the La2Ru(011) surface (Pnma) was studied in r2SCAN, where its γ_surf equals 0.80 J/m².

Within r2SCAN, the (011) surface of SrCo2H6 (Pmma) is found to have a γ_surf of 0.66 J/m².

Within r2SCAN, the (110) surface of V3B4 (Immm) is found to have a γ_surf of 3.23 J/m².

Within r2SCAN, the LiY2AlO(101) surface (P4/mmm) is found to have a γ_surf of 1.37 J/m².

the La4IrO7(100) surface (C2/m) was studied in r2SCAN, where its γ_surf equals 1.03 J/m².

Within r2SCAN, the Sc4SiN3(511) surface (C2/m) is found to have a γ_surf of 1.26 J/m².

the K3HP2O6F2(10-1) surface (Cc) was studied in r2SCAN, where its γ_surf equals 0.27 J/m².

the Pt12Si5(101) surface (P4/n) was studied in r2SCAN, where its γ_surf equals 1.63 J/m².

The (111) surface of LaPdAu (Cmcm) was studied in r2SCAN, where its γ_surf equals 0.83 J/m².

the LiFe6Ge4(10-11) surface (R-3m) was studied in r2SCAN, where its γ_surf equals 1.32 J/m².

the Hf3Nb2Ga3(0001) surface (P6_3/mcm) was studied in r2SCAN, where its γ_surf equals 2.28 J/m².

Within r2SCAN, the (010) surface of BaCrN2 (Cmce) is found to have a γ_surf of 0.50 J/m².

the Ti3NbIn2N2(10-10) surface (P3m1) was studied in PBEsol, where its γ_surf equals 1.68 J/m².

Within r2SCAN, the Ti4Os3Be(110) surface (Im-3m) is found to have a γ_surf of 2.88 J/m².

the NbRhSb(331) surface (F-43m) was studied in r2SCAN, where its γ_surf equals 1.17 J/m².

Within r2SCAN, the Hf2(CN2)N2(01-11) surface (P-3m1) is found to have a γ_surf of 1.04 J/m².

the Ba2H3I(10-11) surface (P-3m1) was studied in r2SCAN (remark: may be polar), where its γ_surf equals 0.49 J/m².

Within r2SCAN+rVV10, the AcBi3S6(10-1) surface (P2_1/m) is found to have a γ_surf of 0.44 J/m².

the InAlSb2(001) surface (P-4m2) was studied in r2SCAN+rVV10, where its γ_surf equals 0.78 J/m².

the Zr3Co(021) surface (Cmcm) was studied in r2SCAN, where its γ_surf equals 1.85 J/m².

the D019 Mn3Ga(20-21) surface (P6_3/mmc) was studied in r2SCAN, where its γ_surf equals 1.47 J/m².

the BeSiP2(102) surface (I-42d) was studied in r2SCAN, where its γ_surf equals 1.27 J/m².

Within r2SCAN+rVV10, the Tl4SeI2(201) surface (Cmce) (remark: perhaps lowered by a distortion) is found to have a γ_surf of 0.14 J/m².

The (130) surface of Nb4BeC2 (Cmcm) was studied in r2SCAN, where its γ_surf equals 2.51 J/m².